DFT results

Within optB88-vdW//rev-vdW-DF2, the elementary step Hf(NH)Br<sub>2</sub>* → Hf(NH)Br* + Br* at the Hf/N-terminated (100) surface of HfN (remark: this method puts whole depositions too far uphill; the program warned about an electronic state) is found to have a reaction energy for separately adsorbed reactants and products of -0.09 eV.
Within HSE06 (partly with r2SCAN force constants) + T-matrix and Boltzmann transport, substitutional Au on the Zn site in ZnInGaO<sub>4</sub> (space group R3m) (ordered model, q = +1, n<sub>def</sub> = 1×10²⁰ cm⁻³, without phonon-carrier scattering) (remark: the same calculation in r2SCAN missed its lab check on dopants that give free carriers; the real, disordered material conducts heat much less well) is found to have a mean phonon-defect scattering rate at 0.5 THz (mass perturbation only) of 0.021 ns⁻¹, a mean phonon-defect scattering rate at 1 THz (mass perturbation only) of 0.43 ns⁻¹, a mean phonon-defect scattering rate at 1.5 THz (mass perturbation only) of 3.8 ns⁻¹, a mean phonon-defect scattering rate at 2 THz (mass perturbation only) of 46 ns⁻¹, a mean phonon-defect scattering rate at 3 THz (mass perturbation only) of 39 ns⁻¹ and a mean phonon-defect scattering rate at 4 THz (mass perturbation only) of 47 ns⁻¹.
Substitutional In on the Hf site in monoclinic HfO<sub>2</sub> (space group P2<sub>1</sub>/c) (charge 0, spin 1/2, about C1 symmetry, nucleus: O with 3 Hf at 2.09 to 2.15 Å and 1 O at 2.33 Å, 2.33 Å from the atom with the most spin) was studied in r2SCAN on HSE06 geometries (remark: a lower, rearranged state exists), where its eQV_zz/h at the ¹⁷O nucleus equals -4.69 MHz and its Voronoi atomic spin population ρ equals 0.306 electrons.
Interstitial N in zinc-blende SiGe (ordered alloy, at the energy minimum of the migration path) was studied in DFT-PBEsol (remark: not checked against measurements), where its Ω<sub>rel</sub> for q = -1 with E<sub>F</sub> at the valence-band maximum equals 5.9 Å³ and its ΔV<sub>rel</sub> (q = -1, E<sub>F</sub> = E<sub>C</sub>) equals 9.0 Å³.
the gas-phase dissociation WO2(OMe) → WO2 + OCH3 was studied in PBE0-D3(BJ)//ωB97X-D3(BJ) (remark: not checked against measurements), where its BDE(0 K) equals 4.80 eV.
Within DFT (r2SCAN), As replacing Si at the (111) twin boundary in NiSi with the MnP structure (one impurity atom per 1.14 nm²) (remark: not checked against measurements) is found to have an energy of the solute at its most stable segregation site minus that on a substitutional site in bulk NiSi of -0.31 eV.
The reaction Al(acac)2* + F* + Sn(acac)2(g) → Al(acac)3* + SnF(acac)(g) at a top Al atom (originally bonded to 5 F) on amorphous AlF3 (1.39 nm² cell) was studied in rev-vdW-DF2//r2SCAN+rVV10 (remark: not checked against measurements; a state may be metastable; crowded by its periodic images; one site of one small amorphous model), where its ΔE<sub>rxn</sub> for the ligand-uptake step equals 0.58 eV.
Within HSE06 ΔSCF on r2SCAN+rVV10 geometries, an O atom (in C4H12NOSi; bonded to C and Si; accepting an H bond from O) of the adsorbed product of the step O-SiMe2(NMe2)* + N2O → O-SiMe(NMe2)(OMe)* + N2 (earlier: SiMe2(NMe2)2 binds at O-H and loses NMe2 as HNMe2) on silanol-terminated SiO<sub>2</sub> (α-cristobalite, (101) face) with 4.9 single ≡Si–OH sites per nm² (θ = 0.61 nm⁻²) (remark: its lab check passed, but had no case like this; the product may have lower forms) is found to have a binding energy E<sub>b</sub> of the oxygen 1s level with respect to the vacuum level of the surface without adsorbates (calibrated to one measured line) of 538.34 eV and an O 1s binding energy shift relative to the substrate peak of 0.39 eV.